Computed values

A (010) slab of AlNbO4 (Pbcn) (16.9 Å thick) was studied in GGA-PBEsol, where its surface energy γ equals 1.2 J/m².
A (010) slab of InGaAl2S6 (Cm) (3.7 Å thick) was studied in GGA-PBEsol, where its surface energy γ equals 0.5 J/m².
A (11-20) slab of ordered In0.5Al0.5N (P3m1) (8.3 Å thick) was studied in PET-MAD-S 1.6+D3(BJ) (machine-learned potential), where its surface energy γ equals 1.8 J/m².
The (100) surface of Cd5S2Se2Te (I-4m2) (8.6 Å film) was studied in r2SCAN+rVV10 (remark: doubtful: it includes the strain energy of another functional's geometry), where its surface energy γ equals 0.5 J/m².
The (100) surface of TaW (Cmmm) (6.4 Å film) was studied in MACE-MPA-0 (machine-learned potential), where its surface energy γ equals 3.4 J/m².
Within PET-MAD-S 1.6 (machine-learned potential), a (11-20) slab of SnGe4SeTe4 (R3m) (6.3 Å thick) is found to have a surface energy γ of 0.4 J/m².
The (10-10) surface of ZrN (P63/mmc) (10.9 Å film) was studied in DFT-LDA, where its surface energy γ equals 2.6 J/m².
A (010) slab of ordered Sc0.5Al0.5N (Cm) (15.4 Å thick) was studied in rev-vdW-DF2 (remark: doubtful: it includes the strain energy of another functional's geometry), where its surface energy γ equals 1.8 J/m².